DFT results

amorphous SiO$_{2}$ with a surface OH density of 4.1 nm⁻², band of the O-H stretch of weakly hydrogen-bonded OH bonded to Hf and Si (one mode per cell) at the reacting site after the step O-H* + O-Hf(OMe)3* → (O)2Hf(OMe)2* + MeOH (earlier: Hf(OMe)4 monomer binds at O-H and loses OMe as MeOH), cell area 1.5 nm² by r²SCAN+rVV10 (remark: not checked against measurements; one small patch, and a learned potential made the glass; the product may have lower forms) => integrated IR absorption intensity per cell, polarised along the surface normal 23 km/mol